Benchmark for NpF4 (C2/c)

Density: calculated: DFT (r2SCAN) 6.81 g/cm³; r²SCAN+U 6.79 g/cm³ | measured: 6.8 g/cm³ (monoclinic, ZrF4 type)